crystal; space group; system; functional; result
anti-CdCl2-type Cs2O; R-3m; (11-20) surface, 12.4 Å film; DFT-r2SCAN; "mean distance to the nearest neighbour 2.723 Å; distance between the film's outermost nuclei 10.85 Å; shortest distance between two atoms 2.606 Å"
MgZn3Se3Te; R3m; -; DFT-PBEsol; calculated smallest direct gap 0.685 eV